compound & symmetry & theory & result \\
\hline
Na$_{2}$BaNpBr$_{8}$ & P2/m, No. 10 & r²SCAN+rVV10 & energy above hull 70 meV/atom; cohesive energy 3.62 eV/atom; density 4.20 g/cm³; formation energy with spin-orbit coupling -1.844 eV/atom \\
Sr$_{2}$CuIn$_{8}$ & P4/mmm, No. 123 & DFT (r2SCAN) & states at the Fermi level 0.52 per eV per atom \\
YRuIrSi2 & I-4m2 & DFT (r2SCAN) & colour CIELAB (L*) 73; colour CIELAB (a*) -2; colour CIELAB (b*) 6; colour CIELAB (C*) 6 \\
Cs$_{3}$La$_{2}$YTe$_{6}$ & C2/m, No. 12 & r²SCAN+rVV10 & calculated least direct gap with spin-orbit coupling 2.05 eV \\